Computed values

MoTe2, two-dimensional (2D) nanosheet, two monolayers stacked with a 180° twist, tellurium above tellurium; MS2; theoretical min. direct gap: 1.146 eV
InTe, two-dimensional (2D) nanosheet, bilayer, parallel stacking, Te above a hollow site; LDA (VWN); theoretical min. direct gap: 0.977 eV
GaTe, two-dimensional (2D) nanosheet, two monolayers stacked with a 180° twist, tellurium over hollow sites; PBE+D3; theoretical min. direct gap: 1.138 eV
WO2, two-dimensional (2D) nanosheet, bilayer, parallel stacking, O above a hollow site; PBE0@PBE; theoretical min. direct gap: 3.121 eV
CdInAlS4, two-dimensional (2D) nanosheet, untwisted bilayer, S over a subsurface S site of the other layer; HSE06@PBE; theoretical min. direct gap: 1.845 eV
PtTe2, two-dimensional (2D) nanosheet, two monolayers stacked with a 180° twist, tellurium above tellurium; r2SCAN meta-GGA; theoretical min. direct gap: 0.731 eV
BiSbSe3, two-dimensional (2D) nanosheet, 2L, θ = 180°, Se atop Sb; HSE06 hybrid DFT; theoretical min. direct gap: 0.874 eV
SnS2, two-dimensional (2D) nanosheet, 2L, parallel orientation, S eclipsing S; HSE06@PBE; theoretical min. direct gap: 2.562 eV